Simulation summary

Compound & Symmetry & Case & Method & Atomic volume [A^3/atom] \\
\hline
ThOsH6 & R-3m & +3% biaxial strain in the (10-10) plane & MS-B86bl & 8.9 \\
tetragonal BeCdSn$_{2}$Sb$_{4}$ & I$\bar{4}$2m, No. 121 & - & GGA-PBEsol & 30.7 \\
LiTiRuP & F-43m & - & DFT-LDA & 12.1 \\
TaCuZn2 & P4mm & - & HSE12 & 14.6 \\
Y4P3Se & I4/mmm & - & LAK & 23.7 \\
CaHgF4 & P4/mmm & 1 + 1 superlattice & GGA-PBEsol & 13.8 \\
HgZn5S6 & P3m1 & - & WC & 20.2 \\
orthorhombic Al$_{3}$P$_{2}$As & Imm2, No. 44 & -1.6% (001) biaxial strain & PET-OMAD-S (machine-learned potential) & 20.9 \\
orthorhombic Pb$_{2}$SnSTe$_{2}$ & Imm2, No. 44 & - & rev-vdW-DF2 & 32.6 \\
tetragonal Ir$_{4}$NbV$_{3}$ & I4/mmm, No. 139 & - & GGA-PBEsol & 14.0 \\
monoclinic Na₂Al₂STeSe₂ & C2, No. 5 & - & GGA-PBEsol & 26.4 \\
tetragonal SrCo$_{2}$Ge$_{2}$ & I4/mmm, No. 139 & - & MACE-MPA-0 (machine-learned potential) & 17.9 \\